DFT results

A surface Al atom (bonded to 5 O, and to O of the adsorbate; 2.0 Å below the adsorbate-free surface's top heavy atom) beside intact adsorbed HCHO on non-crystalline Al$_2$O$_3$ carrying 7.2 OH per nm² of surface (surface concentration Γ = 0.90 nm⁻²) was studied in HSE06 ΔSCF on r²SCAN+rVV10 geometries (remark: one small patch, and a learned potential made the glass; the surface is metastable, as it has a lower form; at best metastable, as a reacted form is lower), where its Al 2p3/2 binding energy shift relative to the substrate peak equals 0.75 eV.